Relaxed structures from a DFT study of an In dangling bond (backed by two P and one O) near the interface of Al2O3 on In-terminated InP(001)

They can include metastable forms and reference structures, such as a clean host or a free molecule. Learned potentials proposed many of the starting structures, and made any amorphous part.

A reaction's end (Al58H2In56O98P48), relaxed in r2SCAN:
262
Lattice="11.8136 0 0 0 11.8136 0 0.3338 0.4991 31.6408" pbc="T T T"
In 6.461 5.731 0.007
In 0.51 0.137 0.092
O 7.896 10.854 0.113
In 8.984 3.061 0.151
In 2.766 3.318 0.229
In 11.498 6.309 0.172
In 6.066 0.046 0.428
In 8.929 9.24 0.926
In 2.942 9.094 1.013
P 4.52 4.771 1.535
P 7.408 1.789 1.696
P 10.284 4.657 1.693
P 1.546 1.729 1.824
P 1.354 7.417 1.839
P 7.311 7.501 1.766
P 10.647 10.793 1.866
P 4.551 10.654 2.041
In 5.892 3.291 3.135
In 8.963 0.324 3.202
In 11.82 3.212 3.186
In 3.062 6.08 3.213
In 8.844 6.105 3.251
In 0.049 9.119 3.316
In 2.974 0.346 3.39
In 5.975 9.003 3.371
P 4.541 1.798 4.736
P 10.365 1.791 4.742
P 1.543 4.634 4.68
P 7.375 4.655 4.729
P 10.359 7.594 4.706
P 7.503 10.586 4.676
P 4.417 7.595 4.773
P 1.551 10.573 4.787
In 6 0.242 6.164
In 11.839 0.265 6.187
In 3.003 3.203 6.214
In 8.877 3.221 6.22
In 0.071 6.138 6.16
In 5.94 6.14 6.225
In 8.926 9.102 6.196
In 3.003 9.112 6.267
P 1.523 1.719 7.669
P 7.434 1.715 7.685
P 4.466 4.672 7.694
P 10.39 4.69 7.659
P 1.508 7.617 7.68
P 7.427 7.641 7.665
P 4.51 10.605 7.67
P 10.385 10.585 7.668
In 3.005 0.248 9.147
In 11.852 3.198 9.141
In 8.919 6.171 9.137
In 11.847 9.103 9.148
In 8.917 0.243 9.156
In 5.953 3.196 9.156
In 2.992 6.149 9.155
In 5.959 9.114 9.156
P 4.471 1.73 10.624
P 10.397 1.713 10.628
P 1.494 4.696 10.614
P 7.442 4.69 10.605
P 4.488 7.609 10.614
P 10.389 7.625 10.633
P 1.503 10.591 10.609
P 7.436 10.586 10.624
In 2.96 9.068 12.039
In 11.853 0.231 12.14
In 5.983 0.279 12.093
In 2.974 3.22 12.066
In 8.928 3.222 12.078
In 11.849 6.146 12.137
In 5.978 6.152 12.116
In 8.904 9.102 12.095
P 4.457 10.549 13.444
P 4.466 4.664 13.548
P 1.496 1.788 13.562
P 7.458 1.777 13.554
P 10.39 4.653 13.612
P 1.509 7.647 13.598
P 7.486 7.604 13.596
P 10.339 10.567 13.599
In 3.022 0.249 14.877
In 5.976 9.166 14.931
In 2.998 6.129 15.017
In 8.929 0.335 15.073
In 5.956 3.218 15.051
In 8.919 6.084 15.132
In 11.761 9.044 15.089
In 11.81 3.171 15.157
P 1.401 10.749 16.348
P 4.642 1.47 16.405
P 4.593 7.595 16.42
P 7.28 10.75 16.424
P 7.45 4.585 16.604
P 1.558 4.694 16.552
P 10.343 1.726 16.675
P 10.488 7.447 16.696
In 2.95 9.123 17.422
In 8.807 9.102 17.504
In 3.022 2.907 17.588
In 6.329 6.414 17.899
In 0.252 0.461 18.105
O 1.47 7.947 18.343
In 6.032 0.311 18.391
In 8.935 3.188 18.442
In 0.462 6.151 18.41
O 7.296 8.076 18.577
O 1.497 2.006 18.748
O 4.368 3.291 19.145
O 7.689 1.312 19.162
O 2.654 10.133 19.3
O 8.594 10.201 19.34
O 3.268 5.982 19.646
Al 1.285 8.995 19.726
O 4.321 0.643 19.768
O 5.592 10.179 19.799
O 0.645 4.569 19.897
Al 4.507 4.83 19.918
O 5.978 5.83 19.936
Al 7.11 9.26 19.885
O 11.393 9.331 19.994
O 11.496 11.768 20.057
Al 1.106 2.896 20.197
Al 10.057 10.629 20.296
Al 3.962 10.801 20.308
O 11.684 6.938 20.614
Al 4.31 2.195 20.701
H 8.689 3.585 20.788
Al 7.878 1.345 20.92
O 11.453 2.411 21.046
Al 3.019 6.794 21.131
O 2.213 8.317 21.095
O 6.228 2.292 21.18
O 2.536 2.872 21.23
O 9.48 0.417 21.332
Al 0.403 5.496 21.365
O 7.121 8.21 21.369
O 4.579 4.062 21.547
Al 6.129 6.719 21.499
Al 10.93 8.328 21.493
O 8.706 3.035 21.618
O 9.529 9.531 21.602
Al 11.374 0.712 21.748
O 3.173 10.62 21.994
O 2.052 5.626 22.134
O 4.474 6.897 22.126
O 7.237 11.96 22.141
Al 10.413 3.227 22.207
O 4.241 1.181 22.344
Al 6.205 3.762 22.271
O 10.922 4.889 22.419
O 1.208 0.84 22.573
Al 2.956 4.044 22.589
O 6.796 5.429 22.557
O 9.819 7.37 22.632
Al 2.122 9.237 22.625
Al 8.427 8.559 22.667
O 0.299 9.044 22.684
Al 5.903 1.057 22.841
Al 8.919 11.514 23.006
Al 2.835 12.103 22.997
O 10.808 11.454 23.208
O 10.979 2.299 23.538
O 6.417 2.673 23.62
Al 10.197 6.019 23.664
O 1.565 3.682 23.78
O 4.14 4.691 23.841
O 2.837 8.072 23.787
Al 3.771 6.531 23.949
O 8.491 9.98 23.852
Al 1.011 1.975 23.993
O 7.559 7.697 24.015
Al 11.734 10.211 23.986
O 8.774 1.141 24.135
O 1.753 10.31 24.243
Al 7.16 6.013 24.254
O 8.867 5.175 24.432
O 6.107 0.414 24.592
O 2.759 1.201 24.55
O 11.672 6.338 24.613
Al 7.271 1.726 24.824
Al 1.125 5.069 24.88
O 5.261 6.808 24.857
Al 10.242 1.625 25.134
Al 2.361 8.948 25.255
Al 8.13 8.949 25.284
O 12.031 1.375 25.449
Al 4.967 4.567 25.415
O 6.717 4.754 25.423
O 2.589 5.892 25.364
O 10.952 9.555 25.419
O 6.314 9.549 25.575
O 9.401 7.573 25.75
Al 8.454 4.126 25.905
Al 11.323 7.752 25.884
O 10.154 3.311 26.001
Al 5.367 8.145 26.048
Al 3.653 1.382 26.078
O 4.554 2.963 26.142
Al 6.041 11.221 26.066
O 7.765 2.496 26.264
O 1.205 8.293 26.386
O 3.692 8.72 26.368
O 9.673 0.453 26.489
O 0.999 4.257 26.466
O 4.528 11.794 26.744
O 8.545 9.713 26.892
Al 10.226 10.508 26.895
Al 0.725 0.948 27.036
O 4.456 5.321 27.033
Al 2.581 5.058 27.161
O 11.055 6.524 27.209
Al 9.291 6.639 27.244
O 6.522 7.442 27.242
O 2.362 1.426 27.327
Al 11.37 3.573 27.263
O 12.025 11.15 27.263
O 8.604 5.045 27.442
O 6.901 12.075 27.405
Al 8.382 1.284 27.61
Al 2.564 8.068 27.762
Al 4.785 3.628 27.911
O 11.503 1.975 28.062
O 1.891 6.405 28.108
Al 5.522 6.322 28.282
Al 7.619 8.856 28.253
O 3.045 3.776 28.391
O 10.77 9.412 28.425
Al 5.359 12.135 28.539
O 4.866 2.049 28.622
Al 12.051 6.122 28.571
O 4.118 7.532 28.562
O 6.041 9.686 28.601
O 6.127 4.62 28.656
O 8.804 7.471 28.661
O 8.528 2.674 28.774
O 11.642 4.418 28.835
Al 0.374 10.342 28.796
Al 7.857 4.257 28.919
O 1.97 9.504 28.867
Al 3.048 1.904 28.961
O 9.196 12.12 29.04
O 3.662 11.929 29.344
Al 10.646 1.208 29.444
Al 5.145 8.557 29.572
Al 9.973 8.393 29.686
O 11.442 7.108 29.813
O 8.433 9.539 29.761
O 6.111 7.104 29.924
O 11.773 11.692 29.918
Al 2.995 10.49 29.982
Al 8.031 11.209 30.006
O 6.429 12.014 30.019
O 1.715 2.138 30.152
Al 0.554 3.487 30.192
O 8.117 4.85 30.613
O 10.897 2.478 30.739
O 4.155 9.372 30.723
H 4.266 2.979 30.869
O 1.277 4.742 31.194
O 10.356 8.455 31.432
O 2.095 10.829 31.443

A reaction's end (Al58H2In56O98P48), relaxed in r2SCAN:
262
Lattice="11.8136 0 0 0 11.8136 0 0.3338 0.4991 31.6408" pbc="T T T"
In 6.46 5.716 0.001
In 0.502 0.137 0.07
O 7.898 10.849 0.1
In 8.989 3.058 0.154
In 2.76 3.316 0.218
In 11.501 6.305 0.17
In 6.071 0.04 0.423
In 8.93 9.235 0.917
In 2.937 9.09 1.003
P 4.523 4.758 1.537
P 7.414 1.78 1.696
P 10.291 4.651 1.695
P 1.548 1.72 1.812
P 1.359 7.409 1.84
P 7.317 7.489 1.76
P 10.651 10.786 1.859
P 4.555 10.643 2.033
In 5.898 3.281 3.14
In 8.97 0.313 3.203
In 11.829 3.201 3.185
In 3.07 6.073 3.215
In 8.849 6.097 3.253
In 0.053 9.113 3.315
In 2.979 0.338 3.382
In 5.981 8.993 3.366
P 4.547 1.784 4.737
P 10.376 1.778 4.743
P 1.553 4.622 4.682
P 7.385 4.643 4.733
P 10.367 7.583 4.709
P 7.511 10.572 4.676
P 4.427 7.584 4.775
P 1.56 10.563 4.786
In 6.01 0.229 6.167
In 11.85 0.253 6.194
In 3.013 3.191 6.218
In 8.89 3.207 6.225
In 0.081 6.126 6.163
In 5.95 6.129 6.23
In 8.934 9.09 6.201
In 3.013 9.102 6.269
P 1.536 1.706 7.677
P 7.448 1.699 7.691
P 4.479 4.659 7.701
P 10.406 4.673 7.665
P 1.523 7.602 7.685
P 7.439 7.628 7.673
P 4.524 10.589 7.676
P 10.397 10.571 7.675
In 8.932 6.152 9.141
In 3.022 0.235 9.154
In 8.931 0.227 9.169
In 5.97 3.183 9.162
In 11.872 3.186 9.156
In 3.007 6.137 9.166
In 5.973 9.1 9.168
In 11.862 9.087 9.155
P 4.493 1.714 10.631
P 10.413 1.7 10.641
P 1.519 4.679 10.635
P 7.457 4.677 10.616
P 4.506 7.593 10.631
P 10.409 7.598 10.637
P 1.523 10.573 10.615
P 7.454 10.566 10.641
In 11.876 0.216 12.146
In 6.002 0.268 12.108
In 3.012 3.207 12.085
In 8.944 3.212 12.091
In 5.996 6.137 12.137
In 2.979 9.056 12.054
In 8.921 9.063 12.102
In 11.867 6.13 12.155
P 4.481 10.533 13.461
P 1.526 1.77 13.566
P 7.479 1.766 13.571
P 4.505 4.641 13.585
P 10.41 4.635 13.634
P 1.531 7.631 13.616
P 7.507 7.577 13.627
P 10.365 10.531 13.586
In 3.051 0.239 14.892
In 3.017 6.108 15.036
In 6.001 9.155 14.957
In 8.956 0.292 15.054
In 6.006 3.205 15.105
In 11.786 9.038 15.103
In 11.835 3.139 15.165
In 8.943 6.055 15.171
P 4.657 1.468 16.433
P 4.616 7.573 16.437
P 1.433 10.736 16.367
P 7.287 10.765 16.439
P 10.382 1.655 16.645
P 1.558 4.687 16.569
P 7.505 4.561 16.695
P 10.489 7.461 16.718
In 2.972 9.101 17.441
In 8.812 9.128 17.53
In 3.044 2.92 17.607
In 6.35 6.42 17.936
In 0.285 0.434 18.14
In 6.039 0.344 18.441
In 0.434 6.167 18.405
O 1.472 7.944 18.361
In 9.005 3.103 18.466
O 7.295 8.107 18.598
O 1.473 2.044 18.769
O 7.727 1.332 19.182
O 4.375 3.305 19.165
O 2.65 10.135 19.303
O 8.6 10.236 19.365
O 3.305 5.969 19.676
Al 1.285 8.999 19.738
O 4.274 0.669 19.763
O 5.59 10.223 19.809
O 0.631 4.616 19.923
Al 7.106 9.294 19.905
Al 4.549 4.823 19.981
O 6.016 5.834 19.959
O 11.407 9.402 20.014
H 10.685 2.576 20.107
O 11.454 11.883 20.116
Al 1.16 2.975 20.192
Al 10.059 10.692 20.321
Al 3.943 10.83 20.309
O 11.659 6.977 20.631
Al 4.334 2.215 20.733
O 11.267 2.552 20.93
Al 7.874 1.407 20.962
O 6.182 2.18 21.149
Al 3.026 6.8 21.143
O 2.208 8.318 21.104
O 2.535 2.931 21.253
O 9.47 0.488 21.393
Al 0.369 5.536 21.403
O 7.114 8.238 21.383
Al 6.14 6.723 21.525
Al 10.918 8.375 21.503
O 4.685 4.024 21.584
O 9.526 9.593 21.628
O 8.436 3.08 21.749
Al 11.274 0.795 21.895
O 3.127 10.638 21.983
Al 6.588 3.686 22.142
O 2.04 5.65 22.143
O 4.478 6.908 22.141
O 7.228 11.947 22.157
O 4.201 1.173 22.348
Al 10.101 3.337 22.262
O 10.861 4.916 22.436
O 1.176 0.926 22.529
Al 3.012 4.087 22.594
O 6.837 5.447 22.556
O 9.813 7.419 22.64
Al 2.11 9.247 22.625
Al 8.412 8.587 22.677
O 0.292 9.068 22.694
Al 5.875 1.068 22.82
Al 8.866 11.519 23.03
Al 2.79 12.115 22.982
O 10.774 11.467 23.285
O 10.934 2.252 23.365
O 6.392 2.683 23.595
Al 10.169 6.078 23.689
O 1.551 3.722 23.768
O 2.836 8.107 23.797
O 4.093 4.741 23.879
O 8.472 9.987 23.877
Al 1.026 2.028 23.976
Al 3.769 6.564 23.981
O 7.563 7.703 24.021
Al 11.72 10.212 24.008
O 8.737 1.146 24.152
Al 7.132 6.026 24.249
O 1.739 10.346 24.246
O 8.861 5.168 24.417
O 2.719 1.218 24.537
O 6.069 0.428 24.588
O 11.669 6.371 24.605
Al 7.226 1.748 24.816
Al 1.123 5.106 24.873
O 5.274 6.849 24.854
Al 10.216 1.603 25.099
Al 8.121 8.942 25.295
Al 2.361 8.984 25.261
O 12.002 1.423 25.401
Al 4.982 4.512 25.384
O 6.718 4.757 25.42
O 2.56 5.951 25.391
O 10.941 9.544 25.43
O 6.314 9.558 25.584
O 9.404 7.554 25.738
O 10.149 3.303 25.94
Al 8.447 4.123 25.889
Al 11.33 7.76 25.891
Al 3.639 1.367 26.06
O 4.565 2.928 26.123
Al 5.366 8.16 26.062
Al 6.025 11.229 26.052
O 7.749 2.499 26.262
O 0.987 4.269 26.447
O 1.207 8.316 26.39
O 3.691 8.746 26.371
O 9.67 0.445 26.474
O 4.508 11.783 26.737
O 8.547 9.697 26.901
Al 10.216 10.504 26.897
Al 0.701 0.964 26.992
O 4.463 5.298 26.999
Al 2.58 5.072 27.143
Al 11.352 3.581 27.231
O 11.063 6.528 27.206
Al 9.298 6.631 27.239
O 6.535 7.438 27.238
O 12.02 11.161 27.233
O 2.342 1.425 27.301
O 8.626 5.028 27.433
O 6.886 12.073 27.396
Al 8.374 1.273 27.591
Al 2.562 8.07 27.753
Al 4.782 3.62 27.89
O 11.481 1.982 28.028
O 1.892 6.408 28.111
Al 5.529 6.305 28.259
Al 7.622 8.839 28.259
O 3.039 3.773 28.361
O 10.778 9.416 28.421
O 4.126 7.519 28.533
Al 5.349 12.135 28.534
O 4.854 2.046 28.613
O 6.137 4.603 28.63
Al 12.054 6.117 28.569
O 6.048 9.67 28.611
O 8.815 7.459 28.66
O 8.554 2.66 28.76
O 11.634 4.413 28.814
Al 0.378 10.358 28.773
Al 3.033 1.903 28.936
Al 7.867 4.239 28.907
O 1.968 9.509 28.854
O 9.188 12.101 29.017
O 3.652 11.927 29.332
Al 10.625 1.22 29.417
Al 5.141 8.536 29.565
Al 9.984 8.39 29.682
O 11.442 7.1 29.811
O 8.44 9.526 29.763
O 6.103 7.08 29.916
O 11.768 11.708 29.891
Al 2.992 10.486 29.973
Al 8.025 11.196 29.993
O 6.425 12.01 30.011
O 1.71 2.141 30.133
Al 0.547 3.488 30.174
O 8.115 4.831 30.605
O 10.892 2.478 30.724
O 4.144 9.355 30.709
H 4.266 3.003 30.846
O 1.272 4.741 31.178
O 10.367 8.455 31.429
O 2.092 10.828 31.433

A reaction's end (Al58H2In56O98P48), relaxed in r2SCAN:
262
Lattice="11.8136 0 0 0 11.8136 0 0.3338 0.4991 31.6408" pbc="T T T"
In 6.456 5.719 -0.001
In 0.513 0.138 0.07
In 8.986 3.051 0.139
O 7.891 10.851 0.105
In 2.761 3.31 0.217
In 11.503 6.298 0.162
In 6.064 0.043 0.42
In 8.926 9.235 0.905
In 2.941 9.085 1
P 4.519 4.762 1.541
P 7.41 1.783 1.695
P 10.284 4.649 1.69
P 1.545 1.722 1.82
P 1.355 7.41 1.84
P 7.314 7.493 1.761
P 10.647 10.788 1.855
P 4.551 10.645 2.036
In 5.896 3.284 3.136
In 8.965 0.316 3.196
In 11.82 3.206 3.182
In 3.064 6.076 3.214
In 8.847 6.099 3.246
In 0.048 9.117 3.308
In 2.976 0.338 3.384
In 5.978 8.996 3.365
P 4.542 1.789 4.74
P 10.367 1.783 4.745
P 1.544 4.627 4.685
P 7.38 4.649 4.735
P 10.361 7.588 4.709
P 7.505 10.579 4.679
P 4.421 7.589 4.779
P 1.552 10.567 4.789
In 6.003 0.235 6.168
In 11.842 0.259 6.191
In 3.005 3.196 6.216
In 8.882 3.212 6.226
In 0.074 6.133 6.162
In 5.944 6.134 6.228
In 8.928 9.096 6.198
In 3.005 9.106 6.27
P 1.526 1.713 7.68
P 7.437 1.706 7.699
P 4.47 4.665 7.704
P 10.396 4.683 7.671
P 1.513 7.61 7.693
P 7.432 7.635 7.675
P 4.513 10.597 7.683
P 10.389 10.578 7.679
In 8.925 6.165 9.146
In 3.009 0.242 9.157
In 8.921 0.232 9.168
In 5.957 3.191 9.166
In 11.86 3.192 9.153
In 2.998 6.143 9.167
In 5.963 9.105 9.167
In 11.852 9.097 9.159
P 4.475 1.724 10.642
P 10.402 1.707 10.644
P 1.504 4.688 10.637
P 7.447 4.687 10.621
P 4.495 7.602 10.636
P 1.51 10.584 10.628
P 7.444 10.57 10.647
P 10.395 7.617 10.653
In 5.986 0.268 12.104
In 2.985 3.213 12.091
In 8.934 3.219 12.09
In 5.989 6.148 12.136
In 2.967 9.064 12.06
In 8.909 9.082 12.12
In 11.859 0.228 12.154
In 11.859 6.142 12.156
P 4.466 10.543 13.469
P 1.499 1.782 13.588
P 7.464 1.772 13.566
P 10.396 4.646 13.636
P 4.483 4.658 13.579
P 1.517 7.642 13.625
P 7.494 7.586 13.642
P 10.349 10.555 13.618
In 3.033 0.247 14.901
In 3.003 6.121 15.046
In 5.99 9.172 14.964
In 8.915 0.3 15.068
In 5.941 3.179 15.071
In 11.764 9.03 15.122
In 11.837 3.19 15.18
In 8.95 6.078 15.175
P 4.634 1.469 16.445
P 4.611 7.586 16.439
P 1.414 10.741 16.365
P 7.28 10.767 16.466
P 7.425 4.572 16.641
P 1.565 4.699 16.589
P 10.403 1.645 16.666
P 10.491 7.448 16.743
In 2.97 9.118 17.447
In 8.816 9.12 17.545
In 3.035 2.926 17.652
In 6.318 6.432 17.964
In 0.325 0.415 18.186
In 8.832 2.982 18.174
O 1.482 7.951 18.352
In 6.029 0.342 18.457
In 0.479 6.156 18.462
O 7.289 8.109 18.601
O 1.492 2.022 18.779
O 7.758 1.395 19.144
O 4.42 3.304 19.151
H 9.59 4.056 19.299
O 2.647 10.149 19.303
O 8.593 10.244 19.36
O 3.331 5.973 19.663
Al 1.284 8.996 19.739
O 4.288 0.671 19.752
O 5.601 10.237 19.804
O 0.666 4.585 19.909
Al 7.112 9.293 19.92
Al 4.559 4.811 19.993
O 6.033 5.817 19.964
O 11.385 9.334 19.98
O 11.515 11.779 20.11
Al 1.083 2.905 20.236
Al 10.069 10.655 20.326
Al 3.945 10.835 20.32
O 11.695 6.936 20.622
Al 4.34 2.218 20.741
Al 7.919 1.408 20.956
O 11.367 2.459 21
O 6.208 2.164 21.122
Al 3.037 6.79 21.14
O 2.227 8.315 21.09
O 2.556 2.916 21.224
O 9.486 0.444 21.335
Al 0.395 5.484 21.395
O 7.114 8.228 21.383
Al 6.154 6.708 21.535
Al 10.924 8.328 21.491
O 4.708 4.004 21.582
O 9.529 9.54 21.606
O 8.485 3.05 21.697
Al 11.331 0.794 21.806
O 3.146 10.629 21.984
Al 10.212 3.247 22.131
Al 6.646 3.665 22.122
O 2.061 5.632 22.132
O 4.49 6.892 22.134
O 7.255 11.939 22.134
O 4.227 1.155 22.34
O 10.871 4.877 22.398
O 1.201 0.89 22.547
Al 3.018 4.057 22.588
O 6.867 5.43 22.551
O 9.818 7.376 22.626
Al 2.119 9.238 22.619
Al 8.427 8.561 22.678
O 0.299 9.049 22.669
Al 5.902 1.054 22.809
Al 8.902 11.51 23.011
Al 2.811 12.11 22.999
O 10.797 11.458 23.216
O 10.925 2.283 23.441
O 6.437 2.665 23.572
Al 10.187 6.011 23.647
O 1.561 3.707 23.762
O 2.838 8.086 23.784
O 4.098 4.726 23.873
O 8.496 9.975 23.86
Al 0.987 2.021 23.957
Al 3.769 6.544 23.976
O 7.564 7.697 24.02
Al 11.727 10.211 23.975
O 8.756 1.11 24.153
O 1.745 10.323 24.23
Al 7.157 6.012 24.25
O 8.869 5.184 24.445
O 2.74 1.208 24.545
O 6.084 0.421 24.582
O 11.665 6.346 24.591
Al 7.254 1.732 24.804
Al 1.126 5.087 24.868
O 5.272 6.837 24.85
Al 10.227 1.628 25.096
Al 2.357 8.962 25.25
Al 8.13 8.948 25.29
O 12.014 1.413 25.413
Al 4.984 4.516 25.384
O 6.72 4.748 25.419
O 2.561 5.939 25.384
O 10.951 9.553 25.409
O 6.32 9.558 25.58
O 9.401 7.581 25.756
Al 8.453 4.123 25.898
Al 11.319 7.753 25.872
O 10.15 3.31 25.976
Al 5.37 8.156 26.047
Al 3.647 1.368 26.061
O 4.568 2.934 26.13
Al 6.038 11.232 26.054
O 7.76 2.493 26.252
O 1.202 8.304 26.382
O 3.691 8.735 26.361
O 9.684 0.458 26.486
O 0.996 4.263 26.451
O 4.524 11.788 26.745
O 8.549 9.718 26.896
Al 10.227 10.512 26.882
Al 0.715 0.961 26.996
O 4.462 5.302 27.002
Al 2.582 5.069 27.141
Al 11.366 3.578 27.241
O 11.059 6.52 27.196
Al 9.293 6.635 27.238
O 6.53 7.444 27.238
O 12.03 11.159 27.236
O 2.354 1.423 27.31
O 8.609 5.04 27.439
O 6.897 12.076 27.402
Al 8.383 1.281 27.592
Al 2.563 8.069 27.747
Al 4.782 3.624 27.892
O 11.506 1.982 28.046
O 1.894 6.408 28.108
Al 5.525 6.311 28.257
Al 7.629 8.853 28.253
O 3.041 3.776 28.371
O 10.78 9.417 28.417
O 4.125 7.526 28.537
Al 5.355 12.14 28.53
O 4.86 2.052 28.622
O 6.127 4.612 28.641
Al 12.054 6.121 28.558
O 6.056 9.678 28.616
O 8.814 7.468 28.66
O 8.538 2.669 28.764
O 11.64 4.418 28.822
Al 0.383 10.352 28.77
Al 3.04 1.904 28.94
Al 7.857 4.249 28.908
O 1.974 9.507 28.855
O 9.193 12.116 29.033
O 3.658 11.929 29.338
Al 10.642 1.211 29.421
Al 5.146 8.543 29.563
Al 9.986 8.394 29.677
O 11.447 7.104 29.805
O 8.447 9.536 29.765
O 6.101 7.085 29.919
O 11.78 11.7 29.897
Al 2.996 10.486 29.972
Al 8.026 11.205 29.993
O 6.425 12.015 30.013
O 1.723 2.146 30.149
Al 0.553 3.488 30.175
O 8.111 4.836 30.609
O 10.899 2.475 30.727
O 4.15 9.358 30.712
H 4.285 2.995 30.87
O 1.272 4.738 31.19
O 10.366 8.448 31.428
O 2.098 10.826 31.436
